{"compound": "interstitial C near the SiO2/4H-SiC interfaces on both polar faces (model 3)", "system": "interface 2 of a-SiO2 with the carbon face, (000-1), of 4H-SiC, depth 0.6 Å in the SiO2, 1 C + 1 O bonds in the +2 charge state, 1 C + 1 H + 1 O + 1 Si bonds in the -2 charge state", "method": "r2SCAN", "remark": "one site in one model; one charge is only metastable; includes a wider rearrangement of the stack; a charge may be bound only by the small cell; the same calculation in HSE06 missed its lab check", "Fermi level above the 4H-SiC VBM at which charge states 0 and -1 have equal formation energy [eV]": 3.09}